First-principles data

According to DD-PBE0 on HSE06 geometries, a substitutional Sc impurity in diamond cubic elemental silicon in Fd3̄m, no. 227 (charge 0, spin 1/2, about Cs symmetry, nucleus: Si with 4 Si at 2.35 to 2.36 Å, 7.17 Å from the atom with the most spin, mean of 2 alike) (remark: sensitive to the k-mesh; the isotropic part lacks core polarization) has an isotropic ²⁹Si hyperfine coupling a of -2.89 MHz and an axial ²⁹Si hyperfine coupling b (A∥ = a + 2b) of -1.29 MHz.